With HSE06 on r2SCAN geometries, we obtain for an In atom (bonded to 6 O at 2.04 to 2.42 Å) in a-In-Zn-O (cation ratio In:Zn = 5:1) (quenched, defect-free, sample ID 6) (remark: such values missed their lab check, which had only other elements; a learned potential made the glass) a nuclear quadrupole interaction constant C_Q(¹¹⁵In) of -309 MHz.

With HSE06 on r2SCAN geometries, we obtain for an In atom (bonded to 5 O and 1 H; to 6 O without the defect; 1.95 Å from the defect) at an O vacancy holding two H (charge 0; as two H on metals; the missing O was bonded to 4 In; nearest metals In at 2.2 Å, In at 2.2 Å, In at 2.3 Å, In at 2.4 Å and Ga at 3.7 Å) in a-In-Ga-O (cation ratio In:Ga = 2:1) (remark: such values missed their lab check, which had only other elements; a learned potential made the glass) a nuclear quadrupole interaction constant C_Q(¹¹⁵In) of 240 MHz.

With r2SCAN, we obtain for an In atom (with a share of the trapped electrons; neighbours O at 2.07, 2.17, 2.21 and 2.23 Å; nearest metal Zn at 3.04 Å; 1.83 Å from the defect) at an O vacancy with one H 3.8 Å away (charge -1; as H on metal; the missing O was bonded to 1 Ga and 2 Zn; the metals nearest to the vacant site are In at 1.6 Å, In at 1.8 Å, Zn at 1.9 Å, Zn at 3.5 Å and In at 3.6 Å) in amorphous In-Ga-Zn-O (In:Ga:Zn = 5:1:3) (remark: such values missed their lab check, which had only other elements; a learned potential made the glass; it may ionize in a larger cell; metals trap two of the electrons, and in HSE06 such forms are almost never as stable as charge +1) a nuclear quadrupole interaction constant C_Q(¹¹⁵In) of -299 MHz and a quadrupole asymmetry parameter η of 0.38.

With r2SCAN, we obtain for an In atom (bonded to 6 O; 3.41 Å from the defect) at interstitial H (charge -1; as H on metal; nearest metals Zn at 1.8 Å, In at 1.9 Å, In at 2.9 Å, In at 3.3 Å and In at 3.4 Å) in amorphous In-Ga-Zn oxide (In:Ga:Zn = 10:1:1) (remark: such values missed their lab check, which had only other elements; a learned potential made the glass; the structure isn't a minimum in HSE06; usually not the lowest form at this charge) a nuclear quadrupole interaction constant C_Q(¹¹⁵In) of -200 MHz and a quadrupole asymmetry parameter η of 0.68.

With HSE06 on r2SCAN geometries, we obtain for an In atom (bonded to 6 O; 3.50 Å from the defect) at an O vacancy (charge 0; the missing O was bonded to 4 In; nearest metals In at 1.8 Å, In at 2.1 Å, In at 2.2 Å, In at 2.8 Å and In at 3.5 Å) in amorphous In-Ga-Zn-O (In:Ga:Zn = 4:1:1) (remark: such values missed their lab check, which had only other elements; a learned potential made the glass; includes a lasting rearrangement of the glass; the sign means little, as η is near 1) a nuclear quadrupole interaction constant C_Q(¹¹⁵In) of 245 MHz.

Calculations on an In atom (bonded to 6 O; 2.91 Å from the defect) at an O vacancy with one H 2.4 Å away (charge -1; as H on metal; the missing O was bonded to 1 Ga and 2 Zn; the metals nearest to the vacant site are Zn at 1.5 Å, Ga at 1.6 Å, Zn at 1.6 Å, Zn at 3.5 Å and Ga at 3.6 Å) in amorphous InGaZnO4 of low density (5.24 g/cm³) with HSE06 on r2SCAN geometries (remark: such values missed their lab check, which had only other elements; a learned potential made the glass; metals trap two of the electrons, and in HSE06 such forms are almost never as stable as charge +1) yield a nuclear quadrupole interaction constant C_Q(¹¹⁵In) of 213 MHz.

Calculations on an In atom (bonded to 5 O; 3.76 Å from the defect) at an O vacancy (charge 0; the missing O was bonded to 1 In and 3 Zn; nearest metals In at 1.5 Å, Zn at 1.9 Å, Zn at 2.2 Å, Zn at 2.9 Å and Zn at 3.3 Å) in amorphous In-Zn oxide (In:Zn = 1:1) with LAK on r2SCAN geometries (remark: such values missed their lab check, which had only other elements; a learned potential made the glass) yield a nuclear quadrupole interaction constant C_Q(¹¹⁵In) of 171 MHz.

With HSE06 on r2SCAN geometries, we obtain for an In atom (with a share of the trapped electrons; neighbours O at 2.19, 2.22, 2.32 and 2.33 Å; nearest metal Ga at 2.78 Å; 2.63 Å from the defect) at interstitial H (charge -1; as a hydroxyl; nearest metals Ga at 2.4 Å, In at 2.6 Å, Ga at 2.7 Å, Ga at 2.9 Å and Ga at 2.9 Å) in a-In-Ga-O (cation ratio In:Ga = 1:5) (remark: such values missed their lab check, which had only other elements; a learned potential made the glass; metals trap two of the electrons, and in HSE06 such forms are almost never as stable as charge +1) a nuclear quadrupole interaction constant C_Q(¹¹⁵In) of -367 MHz and a quadrupole asymmetry parameter η of 0.67.

Calculations on an In atom (bonded to 6 O; 2.91 Å from the defect) at an O vacancy holding one H (charge +1; as H on metal; the missing O was bonded to 1 In and 2 Ga; nearest metals Ga at 1.6 Å, Ga at 2.8 Å, In at 2.8 Å, In at 2.9 Å and Zn at 3.2 Å) in amorphous In-Ga-Zn-O (In:Ga:Zn = 1:2:1) with LAK on r2SCAN geometries (remark: such values missed their lab check, which had only other elements; a learned potential made the glass) yield a nuclear quadrupole interaction constant C_Q(¹¹⁵In) of 219 MHz.

With LAK on r2SCAN geometries, we obtain for an In atom (bonded to 6 O; 2.71 Å from the defect) at interstitial H (charge -1; as a hydroxyl; nearest metals Ga at 2.4 Å, In at 2.7 Å, Ga at 2.8 Å, Ga at 3.0 Å and Ga at 3.0 Å) in amorphous In-Ga-Zn oxide (In:Ga:Zn = 3:2:1) (remark: such values missed their lab check, which had only other elements; a learned potential made the glass; metals trap two of the electrons, and in HSE06 such forms are almost never as stable as charge +1) a nuclear quadrupole interaction constant C_Q(¹¹⁵In) of -232 MHz.

Calculations on an In atom (with a share of the trapped electrons; neighbours O at 2.16, 2.26, 2.33, 2.40 and 2.42 Å; nearest metal Zn at 2.77 Å; 3.04 Å from the defect) at interstitial H (charge -1; as a hydroxyl; nearest metals Zn at 2.2 Å, In at 2.4 Å, In at 2.6 Å, Zn at 2.7 Å and Zn at 2.8 Å) in amorphous In-Ga-Zn oxide (In:Ga:Zn = 2:1:3) with LAK on r2SCAN geometries (remark: such values missed their lab check, which had only other elements; a learned potential made the glass; it may ionize in a larger cell; metals trap two of the electrons, and in HSE06 such forms are almost never as stable as charge +1) yield a nuclear quadrupole interaction constant C_Q(¹¹⁵In) of -273 MHz and a quadrupole asymmetry parameter η of 0.30.

Calculations on an In atom (bonded to 5 O; to 6 O without the defect; 2.61 Å from the defect) at an O vacancy (charge +2; the missing O was bonded to 4 In; nearest metals In at 2.1 Å, In at 2.2 Å, In at 2.4 Å, In at 2.6 Å and In at 3.5 Å) in a-In-Ga-O (cation ratio In:Ga = 3:1) with r2SCAN (remark: such values missed their lab check, which had only other elements; a learned potential made the glass; the structure isn't a minimum in HSE06) yield a nuclear quadrupole interaction constant C_Q(¹¹⁵In) of 357 MHz and a quadrupole asymmetry parameter η of 0.55.

With LAK on r2SCAN geometries, we obtain for an In atom (bonded to 6 O; to 5 O without the defect; 2.64 Å from the defect) at interstitial H (charge +1; as a hydroxyl; nearest metals Zn at 2.5 Å, Ga at 2.6 Å, In at 2.6 Å, In at 2.7 Å and In at 2.7 Å) in amorphous In-Ga-Zn oxide (In:Ga:Zn = 2:3:1) (remark: such values missed their lab check, which had only other elements; a learned potential made the glass; the sign means little, as η is near 1) a nuclear quadrupole interaction constant C_Q(¹¹⁵In) of -206 MHz.

With r2SCAN, we obtain for an In atom (bonded to 6 O at 2.11 to 2.41 Å) in a-In-Ga-O (cation ratio In:Ga = 1:2) (quenched, defect-free, sample ID 7) (remark: such values missed their lab check, which had only other elements; a learned potential made the glass; the sign means little, as η is near 1) a nuclear quadrupole interaction constant C_Q(¹¹⁵In) of -139 MHz and a quadrupole asymmetry parameter η of 0.97.

With LAK on r2SCAN geometries, we obtain for an In atom (bonded to 5 O and 1 H; to 6 O without the defect; 2.02 Å from the defect) at an O vacancy holding one H (charge +1; as H on metal; the missing O was bonded to 3 In; nearest metals In at 2.0 Å, In at 2.3 Å, In at 3.4 Å, In at 3.6 Å and In at 3.8 Å) in amorphous In-Zn oxide (In:Zn = 2:1) (remark: such values missed their lab check, which had only other elements; a learned potential made the glass) a nuclear quadrupole interaction constant C_Q(¹¹⁵In) of -126 MHz.

Calculations on an In atom (bonded to 5 O; to 6 O without the defect; 2.69 Å from the defect) at an O vacancy holding two H (charge +2; as one H on metal and a hydroxyl; the missing O was bonded to 2 In and 1 Ga; nearest metals Ga at 1.8 Å, In at 2.3 Å, In at 2.4 Å, Zn at 3.4 Å and Zn at 3.7 Å) in amorphous In-Ga-Zn oxide (In:Ga:Zn = 5:1:6) with LAK on r2SCAN geometries (remark: such values missed their lab check, which had only other elements; a learned potential made the glass) yield a nuclear quadrupole interaction constant C_Q(¹¹⁵In) of 124 MHz.

With r2SCAN, we obtain for an In atom (bonded to 5 O at 2.06 to 2.24 Å) in a-In-Ga-O (cation ratio In:Ga = 1:1) (quenched, defect-free, sample ID 5) (remark: such values missed their lab check, which had only other elements; a learned potential made the glass) a nuclear quadrupole interaction constant C_Q(¹¹⁵In) of 226 MHz and a quadrupole asymmetry parameter η of 0.44.

With HSE06 on r2SCAN geometries, we obtain for an In atom (with a share of the trapped electrons; neighbours O at 2.12, 2.15 and 2.20 Å; nearest metal Zn at 2.73 Å; 4.56 Å from the defect) at interstitial H (charge -1; as a hydroxyl; nearest metals Zn at 2.4 Å, Zn at 2.6 Å, Zn at 2.7 Å, Zn at 2.9 Å and Zn at 3.0 Å) in a-In-Zn-O (cation ratio In:Zn = 1:5) (remark: such values missed their lab check, which had only other elements; a learned potential made the glass; it may ionize in a larger cell; metals trap two of the electrons, and in HSE06 such forms are almost never as stable as charge +1) a nuclear quadrupole interaction constant C_Q(¹¹⁵In) of -258 MHz and a quadrupole asymmetry parameter η of 0.57.

With HSE06 on r2SCAN geometries, we obtain for an In atom (bonded to 5 O; 3.21 Å from the defect) at interstitial H (charge +1; as a hydroxyl; nearest metals Zn at 2.5 Å, In at 2.6 Å, In at 2.7 Å, Zn at 2.9 Å and In at 3.1 Å) in amorphous In-Ga-Zn oxide (In:Ga:Zn = 2:1:2) (remark: such values missed their lab check, which had only other elements; a learned potential made the glass) a nuclear quadrupole interaction constant C_Q(¹¹⁵In) of 260 MHz.

Calculations on an In atom (bonded to 5 O at 2.08 to 2.29 Å) in amorphous In-Ga-Zn oxide (In:Ga:Zn = 1:4:1) (defect-free, quenched sample 5) with HSE06 on r2SCAN geometries (remark: such values missed their lab check, which had only other elements; a learned potential made the glass) yield a nuclear quadrupole interaction constant C_Q(¹¹⁵In) of -281 MHz.

Calculations on an In atom (with a share of the trapped electrons; neighbours O at 2.08 and 2.13 Å; nearest metal Zn at 2.86 Å; 3.28 Å from the defect) at interstitial H (charge -1; as a hydroxyl; nearest metals Ga at 2.5 Å, Zn at 2.6 Å, Zn at 2.6 Å, Zn at 2.9 Å and Ga at 2.9 Å) in amorphous In-Ga-Zn-O (In:Ga:Zn = 1:1:4) with LAK on r2SCAN geometries (remark: such values missed their lab check, which had only other elements; a learned potential made the glass; it may ionize in a larger cell; metals trap two of the electrons, and in HSE06 such forms are almost never as stable as charge +1) yield a nuclear quadrupole interaction constant C_Q(¹¹⁵In) of 498 MHz and a quadrupole asymmetry parameter η of 0.55.

Calculations on an In atom (bonded to 6 O; 3.66 Å from the defect) at interstitial H (charge -1; as H on metal; nearest metals In at 1.7 Å, In at 3.1 Å, In at 3.1 Å, In at 3.2 Å and In at 3.5 Å) in amorphous In2O3 with HSE06 on r2SCAN geometries (remark: such values missed their lab check, which had only other elements; a learned potential made the glass; usually not the lowest form at this charge; includes a lasting rearrangement of the glass) yield a nuclear quadrupole interaction constant C_Q(¹¹⁵In) of 184 MHz.

Calculations on an In atom (bonded to 5 O at 2.05 to 2.24 Å) in amorphous In-Ga-Zn-O (In:Ga:Zn = 3:1:1) (quenched, defect-free, sample ID 7) with HSE06 on r2SCAN geometries (remark: such values missed their lab check, which had only other elements; a learned potential made the glass) yield a nuclear quadrupole interaction constant C_Q(¹¹⁵In) of 298 MHz.

With r2SCAN, we obtain for an In atom (bonded to 5 O; 3.18 Å from the defect) at two interstitial H from a split H2 (charge 0; as one H on metal and a hydroxyl; the metals nearest to either H are In at 1.7 Å, Zn at 2.5 Å, Ga at 2.6 Å, In at 2.6 Å and Ga at 3.0 Å) in amorphous In-Ga-Zn-O (In:Ga:Zn = 2:1:1) (remark: such values missed their lab check, which had only other elements; a learned potential made the glass; the structure isn't a minimum in HSE06) a nuclear quadrupole interaction constant C_Q(¹¹⁵In) of 291 MHz and a quadrupole asymmetry parameter η of 0.59.